When CsNa2LaCl6 [R3] is calculated with GGA-PBEsol, the lowest optical phonon at the zone centre (negative if imaginary) is 41.19 cm⁻¹, the mean electronic relative permittivity is 2.725, the long-wavelength refractive index (mean over directions) is 1.651 and the birefringence (extraordinary less ordinary index) is -0.013.
We ran r2SCAN+rVV10 on tetragonal MoPd6Al [No. 123] and found that its formation energy is -0.3 eV/atom.
When rhombohedral Sc2SnS [No. 166] is calculated with HSE, the density of states within about 0.2 eV of the Fermi level is 0.547 states/eV per atom and the mean Fermi velocity is 4.578 10⁵ m/s.
We ran HSE03 on monoclinic aluminum tantalate [No. 15] (remark: doubtful) and found that its calculated smallest direct gap is 5.125 eV.
We ran OFR2 on hexagonal Mn5Co [No. 189] and found that its volume is 10 Å³/atom.
We ran SevenNet-0 (machine-learned potential) on hexagonal Sr2CuGa3 [No. 187] and found that its shear modulus (Hill average) is 11.20 GPa, its Young's modulus (Hill average) is 30.34 GPa, its elastic constant C11 is 58.59 GPa, its elastic constant C12 is 39.17 GPa, its elastic constant C13 is 22.09 GPa and its elastic constant C33 is 41.80 GPa.
When monoclinic Cu2InScO4 [No. 12] (at the lattice parameters of Cu2InAlO4) is calculated with r²SCAN, the calculated band gap is 1.8 eV.
When Au6BSn2 [Fm-3m] is calculated with PET-OMat-S (machine-learned potential), the formation energy is 0.1 eV/atom.
When rhombohedral GaAlN2 [No. 166] (at 3 gigapascals) is calculated with TPSSh, the calculated smallest direct gap is 4.000 eV.
We ran r²SCAN on tetragonal Hg2SnGeAs4 [No. 121] and found that its density of states within about 0.2 eV of the Fermi level is 0.095 states/eV per atom.
When YScAl2N4 [P2/m] (+2.4% biaxial strain in the (001) plane) is calculated with r²SCAN, the volume is 11 Å³/atom.
We ran DFT-LDA on B2 TiCo [Pm-3m] (+2% biaxial strain in the (110) plane) and found that its density of states within about 0.2 eV of the Fermi level is 1.339 states/eV per atom, its mean Fermi velocity is 3.168 10⁵ m/s and its largest spin moment on one atom is 0.001 μB.
When tetragonal LaYSn2 [No. 123] is calculated with HSE (remark: doubtful), the mean Fermi velocity is 3.930 10⁵ m/s.
We ran r²SCAN on cubic ScTiFe4 [No. 216] (remark: doubtful) and found that its density is 6.261 g/cm³, its mean distance to the nearest neighbour is 2.597 Å, its lattice constant a is 6.948 Å and its mean distance from the Fe site to its 6 nearest neighbours is 2.457 Å.
We ran PET-OMat-S (machine-learned potential) on rhombohedral Ni3Zn3Al [No. 166] and found that its volume is 13 Å³/atom.
We ran r²SCAN on ScAlGa [Cmcm] (on the lattice of ScAlSi) and found that its density of states within about 0.2 eV of the Fermi level is 0.469 states/eV per atom, its Drude plasma energy (mean over directions) is 4.354 eV and its resistivity times mean free path, ρλ (mean over directions) is 14.29 10⁻¹⁶ Ω m².
When Mg5S3SeTe [R3m] is calculated with r2SCANh, the calculated band gap is 2.4 eV.
We ran HSEsol on CrHfAs2 [P-3m1] (+2% biaxial strain in the (0001) plane, other dimensions held) and found that its density of states within about 0.4 eV of the Fermi level is 0.348 states/eV per atom, its largest spin moment on one atom is 3.387 μB, its energy relative to the unstrained cell is 10.94 meV/atom and its mean in-plane stress, positive in tension is 4.650 GPa.
In experiments on CdSe (P63mc), the band gap is 1.73 eV (wurtzite). We ran B3PW91 on wurtzite CdSe [P63mc] and found that its calculated smallest direct gap is 1.661 eV.
When orthorhombic Ti2BC [No. 38] is calculated with MS-PBEl, the volume is 10 Å³/atom.
When tetragonal CsNaMg2As2 [No. 99] is calculated with HSE, the calculated smallest direct gap is 1.479 eV.
We ran PET-MAD-S 1.6 (machine-learned potential) on hexagonal ScPt2Ga [No. 194] (remark: without LO-TO splitting) and found that its highest zone-center phonon frequency is 228 cm-1.
When Zn2Si2SbAs3 [C2] is calculated with GGA-PBEsol, the bulk modulus is 69 GPa.
We ran MACE-MPA-0 (machine-learned potential) on YScSb [P4/nmm] and found that its bulk modulus is 71 GPa.